With LDA, we obtain for tetragonal Ba₂TiPbO₆ (#123) (remark: doubtful: it includes the strain energy of another functional's geometry) an E_form of -2.7 eV/atom.
Calculations on orthorhombic SnSiSe₄ (#42) with HSE06@PBE yield a calculated band gap Eg of 1.8 eV.
Calculations on AlB2N2P (P-6m2) (at 3 GPa) with PBE0 (remark: doubtful: the run may have ended in a false, metastable or unconverged electronic or spin state) yield a calculated band gap Eg of 0.5 eV.
Calculations on trigonal InGaAlSb₃ (#156) with PBEsol (remark: without LO-TO splitting) yield a highest phonon wavenumber at q = 0 (without LO–TO splitting) of 311 cm^-1.
Calculations on rhombohedral InGaAl₂O₆ (#146) with r2SCAN yield an electron effective mass m* of 0.31 m_0.
With r2SCAN, we obtain for Ge3Sn (P-4m2) an average volume per atom of 26 A^3/atom.
With r2SCAN, we obtain for indium nitride (InN) (remark: doubtful: so small a gap may close between the k-points) a calculated band gap Eg of 0.1 eV. Experiment gives InN (P63mc) a band gap of 0.69 eV (wurtzite, 0 K).
With revPBE+D3(BJ), we obtain for monoclinic SnSi₃O₈ (#5) (under biaxial strain of -3.6% in the (001) plane, other dimensions fixed) an electron effective mass m* of 0.77 m_0.